Computed values

We ran PET-OMAD-S (machine-learned potential) on Hf4RuZn3 (space group P4/mmm) and found that its frequency of the lowest Γ-point optical mode (negative values denote imaginary frequencies) is 56.85 cm-1.

When V2PtSi2 (space group P4/mbm) is calculated with DFT (PBEsol), the frequency of the lowest Γ-point optical mode (negative values denote imaginary frequencies) is 87.21 cm-1.

We ran DFT (PBEsol) on Pd4Ni (space group I4/mmm) and found that its frequency of the lowest Γ-point optical mode (negative values denote imaginary frequencies) is 93.39 cm-1.

We ran DFT (PBEsol) on Na2Cu2CrTe4 (space group C2/m) and found that its frequency of the lowest Γ-point optical mode (negative values denote imaginary frequencies) is 50.65 cm-1.

When InGa4Bi (space group P6/mmm) is calculated with PET-OMat-S (machine-learned potential) (remark: doubtful: it relaxed to a cell whose proportions differ from the given one's by over 8%), the frequency of the lowest Γ-point optical mode (negative values denote imaginary frequencies) is 38.75 cm-1.

We ran PET-MAD-S 1.6 (machine-learned potential) on PdAgZn2 (space group P4/mmm) and found that its frequency of the lowest Γ-point optical mode (negative values denote imaginary frequencies) is 86.32 cm-1.

We ran DFT (LDA) on Rb3TaSe2Po2 (space group Fmm2) and found that its frequency of the lowest Γ-point optical mode (negative values denote imaginary frequencies) is 35.46 cm-1.

We ran DFT (PBEsol) on In2Ga3PSb4 (space group R3m) and found that its frequency of the lowest Γ-point optical mode (negative values denote imaginary frequencies) is 26.39 cm-1.

We ran DFT (PBEsol) on LiSb3O4Cl2 (space group Amm2) and found that its frequency of the lowest Γ-point optical mode (negative values denote imaginary frequencies) is 84.32 cm-1.

We ran DFT (PBEsol) on Rb2SnZn2Te4 (space group C2/m) and found that its frequency of the lowest Γ-point optical mode (negative values denote imaginary frequencies) is 40.05 cm-1.

When Ru2IrCo4 (space group R3m) is calculated with MACE-MPA-0 (machine-learned potential), the frequency of the lowest Γ-point optical mode (negative values denote imaginary frequencies) is 54.86 cm-1.

When Sc2BiO (space group P4/nmm) is calculated with SevenNet-l3i5 (machine-learned potential), the frequency of the lowest Γ-point optical mode (negative values denote imaginary frequencies) is 37.21 cm-1.